Calculated properties

At the r2SCAN+rVV10 with HSE06 band edges level, interstitial H in Se2S (space group C2) shows a number of unpaired spins in charge state +1 of 0.00, a number of unpaired spins in charge state 0 of 1 and a number of unpaired spins in charge state -1 of 0.00.

At the r2SCAN with HSE06 band edges level, N_O in CaZnO₂ (space group #33) (4a (0.1, 0.14, 0.45)) shows a number of unpaired spins in charge state +1 of 2, a number of unpaired spins in charge state 0 of 1 and a number of unpaired spins in charge state -1 of 0.00.

According to r2SCAN+rVV10 with HSE06 band edges, Si on Al's site in Cu2Al2Te3S (space group C2) has a number of unpaired spins in charge state +1 of 0.00, a number of unpaired spins in charge state 0 of 1 and a number of unpaired spins in charge state -1 of 0.00.

At the r2SCAN with HSE06 band edges level, N_O in CaSc₂O₄ (calcium scandium oxide) (space group #63) (4a (0, 0, 0)) (remark: further charges may be stable) shows a number of unpaired spins in charge state 0 of 1 and a number of unpaired spins in charge state -1 of 0.00.

According to r2SCAN+rVV10 with HSE06 band edges, V_As in Ba₂MgAs₂ (space group #36) (4a (0, 0.44, 0.8)) has a number of unpaired spins in charge state +2 of 1 and a number of unpaired spins in charge state +1 of 0.00.

At the r2SCAN with HSE06 band edges level, O vacancy in SnGeO4 (space group I41md) (site 8b at 0 0.19 0.73) shows a number of unpaired spins in charge state +2 of 0.00, a number of unpaired spins in charge state +1 of 1 and a number of unpaired spins in charge state 0 of 0.00.

At the r2SCAN with HSE06 band edges level, V_Sb in IrSb₂ (space group #14) (Wyckoff position 4e at (0.35, 0.13, 0.62)) (remark: further charges may be stable) shows a number of unpaired spins in charge state 0 of 1, a number of unpaired spins in charge state -1 of 0.00 and a number of unpaired spins in charge state -2 of 1.

According to r2SCAN with HSE06 band edges, interstitial Mg in Mg2(SeO3)F2 (space group Pnma) (remark: further charges may be stable) has a number of unpaired spins in charge state +2 of 0.00, a number of unpaired spins in charge state +1 of 1 and a number of unpaired spins in charge state 0 of 0.00.

At the r2SCAN with HSE06 band edges level, V_Co in skutterudite Co₂Ge₃S₃ (space group #148) (Wyckoff position 18f (0.0, 0.5, 0.76)) (remark: further charges may be stable) shows a number of unpaired spins in charge state 0 of 1.

At the r2SCAN+rVV10 with HSE06 band edges level, Re on W's site in 2H-WS2 (space group P63/mmc) shows a number of unpaired spins in charge state +1 of 0.00, a number of unpaired spins in charge state 0 of 1 and a number of unpaired spins in charge state -1 of 0.00.

According to r2SCAN with HSE06 band edges, V_As in LaYZn₂As₂O₂ (space group #99) (1a (0, 0, 0.46)) has a number of unpaired spins in charge state +1 of 0.00, a number of unpaired spins in charge state 0 of 1, a number of unpaired spins in charge state -1 of 0.00, a number of unpaired spins in charge state -2 of 1 and a number of unpaired spins in charge state -3 of 0.00.

According to r2SCAN with HSE06 band edges, Si_As in tetragonal diarsenic pentoxide (4a (0.72, 0.72, 0)) (remark: further charges may be stable) has a number of unpaired spins in charge state 0 of 1 and a number of unpaired spins in charge state -1 of 0.00.

According to r2SCAN with HSE06 band edges, Fe on Mg's site in MgAl2S4 (space group Pnma) (remark: further charges may be stable) has a number of unpaired spins in charge state +2 of 4, a number of unpaired spins in charge state +1 of 5, a number of unpaired spins in charge state 0 of 4 and a number of unpaired spins in charge state -1 of 3.

At the r2SCAN+rVV10 with HSE06 band edges level, Cl_As in Ca₃AsCl₃ (space group #221) (remark: further charges may be stable) shows a number of unpaired spins in charge state +2 of 0.00, a number of unpaired spins in charge state +1 of 1 and a number of unpaired spins in charge state 0 of 2.

At the r2SCAN with HSE06 band edges level, Oᵢ in SrBi₆O₄(PO₄)₄ (space group #2) shows a number of unpaired spins in charge state +4 of 0.00, a number of unpaired spins in charge state +3 of 1, a number of unpaired spins in charge state +2 of 0.00, a number of unpaired spins in charge state +1 of 1, a number of unpaired spins in charge state 0 of 0.00 and a number of unpaired spins in charge state -2 of 0.00.

According to r2SCAN+rVV10 with HSE06 band edges, Si_Ge in GeSiS₃ (space group #14) (remark: further charges may be stable) has a number of unpaired spins in charge state +2 of 0.00, a number of unpaired spins in charge state +1 of 1, a number of unpaired spins in charge state 0 of 0.00 and a number of unpaired spins in charge state -2 of 0.00.